Calculated properties

| Compound | System | Method | Restoring force on SiF at 8.8 fs [eV/Å] | Restoring force on SiF at 19.3 fs [eV/Å] | Restoring force on SiF at 29.8 fs [eV/Å] | Restoring force on SiF at 44.8 fs [eV/Å] | Restoring force on SiF at 59.8 fs [eV/Å] | Restoring force on SiF at 77.8 fs [eV/Å] |
|---|---|---|---|---|---|---|---|---|
| Si0.5Ge0.5(100)-(2 × 1) with singly H-capped dimer atoms and 0.8 × 10¹⁴ cm⁻² of H replaced by F | recoil ejection of SiF from the surface, single-trajectory result for a 8.598 eV outward normal recoil of the whole SiF group, 2 Si-Si and 1 Si-Ge bonds to the surface, Si 1.57 Å below the highest atom, 1.22 nm² cell at 0 K | r2SCAN molecular dynamics | 3.39 | 4.47 | 2.64 | 1.17 | 1.11 | 0.95 |